DFT results

Within DFT (r2SCAN), BaCr4S7 (space group P2_1/c, No. 14) is found to have an incompressibility of 63 GPa. Within r2SCAN+rVV10, Cs2KCa2F7 (space group I4/mmm, No. 139) is found to have an incompressibility of 45 GPa. Within DFT (r2SCAN), LuAg3O6 (space group P3_121, No. 152) is found to have an incompressibility of 114 GPa. stannite Cu2HgGeTe4 was studied in r2SCAN+rVV10, where its incompressibility equals 55 GPa. Within DFT (r2SCAN), trivanadium tetrasulfide (space group P1, No. 1) is found to have an incompressibility of 60 GPa. Within DFT-PBEsol, Hf4Zr2N5 (space group C2/m, No. 12) is found to have an incompressibility of 242 GPa. Within DFT (r2SCAN), Ca3Hf7C7O3 (space group P4/mmm) is found to have an incompressibility of 190 GPa. In2GaN3 (space group Cmc2_1, No. 36) was studied in DFT (r2SCAN), where its incompressibility equals 157 GPa.